CuBe2BSe4 [I-42m] | a fit to the RPA's screening (on r2SCAN's bands) | range-separation parameter μ 1.30 Å⁻¹
monoclinic sodium metathioantimonite | a fit to the RPA's screening (on r2SCAN's bands) | range-separation parameter μ 1.18 Å⁻¹